| crystal | functional | incompressibility [GPa] | observed |
|---|---|---|---|
| cubic perovskite PbHfO3 | r2SCAN | 179 | PbHfO3 (orthorhombic perovskite, Pbam): bulk modulus = 142 GPa |